We ran r2SCAN+rVV10 on rhombohedral NbHTe2 (R3m) and found that its magnetic moment is 0.00 μB/atom.
We ran r2SCAN+rVV10 on Mg2Cu3Zn (P63/mmc) and found that its magnetic moment is 0.00 μB/atom.
We ran DFT-HSE06 on tetragonal Cu2BeSnS4 (I-4) and found that its magnetic moment is 0.00 μB/atom.
When Cd4Zn11TiSe16 (I-42m) is calculated with DFT-r2SCAN (remark: the magnetic order is undecided), the magnetic moment is 0.06 μB/atom.
We ran DFT-r2SCAN on hexagonal CrOs3 (P63/mmc) and found that its magnetic moment is 0.00 μB/atom.
When tetragonal YNi4In6 (I-42m) is calculated with DFT-r2SCAN, the magnetic moment is 0.00 μB/atom.
When monoclinic Cu16Fe8IrSi7Se32 (C2) is calculated with DFT-r2SCAN, the magnetic moment is 0.00 μB/atom.
When hexagonal La3MnGaS7 (P63) is calculated with DFT-r2SCAN, the magnetic moment is 0.00 μB/atom.
We ran DFT-r2SCAN on monoclinic Cs4RhO5 (P21/m) and found that its magnetic moment is 0.10 μB/atom.
In experiments on BiFeO3 (perovskite), the saturation moment per atom is 0.01 μB (in a saturating field, 5 K, weak ferromagnetism of canted antiferromagnet, epitaxial film, SQUID magnetometry). When BiFeO3 (P4mm) is calculated with r2SCAN+U, the magnetic moment is 0.00 μB/atom.
We ran DFT-HSE06 on Gd2HfO5 (Cmcm) and found that its magnetic moment is 0.00 μB/atom.
When tetragonal BaSe3 (barium triselenide) (P-421m) is calculated with r2SCAN+rVV10, the magnetic moment is 0.00 μB/atom.
When rhombohedral Bi14Te13S8 (R3) is calculated with HSE06+D3, the magnetic moment is 0.00 μB/atom.
When monoclinic IrAl15Bi8As8 (C2) is calculated with r2SCAN+rVV10, the magnetic moment is 0.00 μB/atom.
We ran DFT-r2SCAN on MgRhZn2 (Fm-3m) and found that its magnetic moment is 0.00 μB/atom.
When triclinic PtW7Se16 (P1) is calculated with r2SCAN+rVV10, the magnetic moment is 0.00 μB/atom.